Computed values

compound & case & theory & remark & result \\
\hline
the aqueous oxidation of the Si-Si bond of Si(OH)F-Si on an edge of a ten-atom cage cut from silicon and capped with H, as on a (100) face (a cluster model of silicon) by peracetic acid with HF & 3 further explicit waters, etchant at 1 mol/L, its parts already together, multistep oxidation & ωB97M-V/C-PCM//B3LYP-D4 & this method missed its lab check; the change with temperature is unreliable & log10 of the reaction rate per bond in 1/s from the Eyring equation at 80 °C with the preassociated etchant complex at 1 M 1.4 \\
the aqueous cleavage of the Ge-O bond of Ge(OH)F2-OSiH3 (a cluster model of SiGe's oxide) by H3PO4 & 3 further explicit waters, etchant at 1 mol/L, associative path & ωB97M-V/C-PCM//B3LYP-D4 & this method missed its lab check; the change with temperature is unreliable & decadic logarithm of the Eyring–Polanyi rate per bond in s⁻¹ at 80 °C with etchant at 1 mol dm⁻³ 7.9; decadic logarithm of the Eyring–Polanyi rate per bond in s⁻¹ at 160 °C with etchant at 1 mol dm⁻³ 6.9 \\
reaction of aqueous HF plus H$_3$O⁺ that breaks the Hf–N bond in a HfF$_3$-NHHf(OH)$_3$ cluster representing the oxidized surface of hafnium nitride & 3 additional explicit water molecules, 1 M preassociated etchant, incoming ligand binds to the metal first & ωB97M-V/C-PCM//B3LYP-D4 & this method missed its lab check; the change with temperature is unreliable; the metal has fewer neighbors than in many solids, so may react far more easily than its film; the metal may hold too few waters; ωB97M-V's barriers on metals are below measured ones; forms with a further bridge, which can be much lower, were left out & log10 of the reaction rate per bond in 1/s from the Eyring equation at 80 °C with the preassociated etchant complex at 1 M 7.1 \\
Si–C bond cleavage in the low-k organosilicate cluster model Si(OSiH$_3$)$_2$(OH)–CH$_3$ by OH⁻ with N(CH$_3$)$_4$⁺ in aqueous solution & 3 additional explicit water molecules, 1 M preassociated etchant, associative pathway & ωB97M-V/C-PCM//B3LYP-D4 & this method missed its lab check; the change with temperature is unreliable; B3LYP-D4 and ωB97M-V disagree, so the saddle may be misplaced & log10 of the reaction rate per bond in 1/s from the Eyring equation at 80 °C with the preassociated etchant complex at 1 M -7.0 \\
the aqueous cleavage of the Ge-Si bond of GeH2(SiH3)-SiH3 (a cluster model of SiGe) by HF2⁻ & 4 further explicit waters, etchant at 1 mol/L, direct path with no adduct & LC-ωPBE-D3(BJ)/SMD//B3LYP-D4 & this method missed its lab check; the change with temperature is unreliable; ωB97M-V's barriers for Ge and SiGe are far above those from measured etch rates & decadic logarithm of the Eyring–Polanyi rate per bond in s⁻¹ at 80 °C with etchant at 1 mol dm⁻³ -13.0 \\
aqueous Si–N cleavage of the SiF3-NHSi(OH)3 cluster model of SiN_x with water as the reactant and H3PO4 as the promoter & associative pathway, 3 additional explicit waters, etchant concentration 1 mol/L & PBE0-D3(BJ)/SMD//B3LYP-D4 & this method missed its lab check; the change with temperature is unreliable; ωB97M-V's Si-N barriers are far below those from measured etch rates & decadic logarithm of the Eyring–Polanyi rate per bond in s⁻¹ at 80 °C with etchant at 1 mol dm⁻³ 4.5; decadic logarithm of the Eyring–Polanyi rate per bond in s⁻¹ at 160 °C with etchant at 1 mol dm⁻³ 5.9 \\
aqueous oxidation of the Si-H bond of Si(CH3)3-H (a cluster model of hydrogen-rich SiC or SiCO) by peracetic acid & 3 additional explicit water molecules, 1 M etchant, single-step oxidation & PBE0-D3(BJ)/SMD//B3LYP-D4 & this method missed its lab check; the change with temperature is unreliable; B3LYP-D4 and ωB97M-V disagree, so the saddle may be misplaced & decadic logarithm of the Eyring–Polanyi rate per bond in s⁻¹ at 80 °C with etchant at 1 mol dm⁻³ -3.2 \\
cleavage of the Si–H bond in the Si(OSiH$_3$)(SiH$_3$)$_2$–H cluster model of native silicon oxide by HF$_2$⁻ in aqueous solution & 3 added explicit waters, c(etchant) = 1 mol/L, along the associative path & PBE0-D3(BJ)/SMD//B3LYP-D4 & this method missed its lab check; the change with temperature is unreliable & decadic logarithm of the Eyring–Polanyi rate per bond in s⁻¹ at 80 °C with etchant at 1 mol dm⁻³ 1.3 \\
the aqueous cleavage of the Si-O bond of Si(OSiH3)(OH)2-OSiH3 (a cluster model of SiO2) by HF2⁻ & 1 further explicit water, etchant at 1 mol/L, associative path & ωB97M-V/C-PCM//B3LYP-D4 & this method missed its lab check; the change with temperature is unreliable; with so few waters the barrier may be far off & decadic logarithm of the Eyring–Polanyi rate per bond in s⁻¹ at 80 °C with etchant at 1 mol dm⁻³ 5.3 \\
H$_3$PO$_4$-mediated Si–O bond hydrolysis in SiF$_3$–OSi(OH)F$_2$ (SiO$_2$ cluster model) in water & 3 added explicit waters, c(etchant) = 1 mol/L, along the associative path & LC-ωPBE-D3(BJ)/SMD//B3LYP-D4 & this method missed its lab check; the change with temperature is unreliable; a lower path may exist & decadic logarithm of the Eyring–Polanyi rate per bond in s⁻¹ at 80 °C with etchant at 1 mol dm⁻³ 4.5; decadic logarithm of the Eyring–Polanyi rate per bond in s⁻¹ at 160 °C with etchant at 1 mol dm⁻³ 4.7 \\
the aqueous cleavage of the Si-O bond of Si(OH)3-OSi(CH3)3 (a cluster model of a silylated oxide or low-k film) by H3PO4 & 3 further explicit waters, etchant at 1 mol/L, associative path & r²SCAN-D4/SMD//B3LYP-D4 & this method missed its lab check; the change with temperature is unreliable & decadic logarithm of the Eyring–Polanyi rate per bond in s⁻¹ at 80 °C with etchant at 1 mol dm⁻³ 0.7; decadic logarithm of the Eyring–Polanyi rate per bond in s⁻¹ at 160 °C with etchant at 1 mol dm⁻³ 0.9 \\
cleavage of the Ge-Ge linkage in the Ge cluster model Ge(GeH$_3$)$_2$(OH)-GeH$_3$ by aqueous HF together with H$_3$O⁺ & 3 additional explicit water molecules, 1 M preassociated etchant, associative pathway & ωB97M-V/C-PCM//B3LYP-D4 & this method missed its lab check; the change with temperature is unreliable; ωB97M-V's barriers for Ge and SiGe are far above those from measured etch rates & log10 of the reaction rate per bond in 1/s from the Eyring equation at 80 °C with the preassociated etchant complex at 1 M -13.8 \\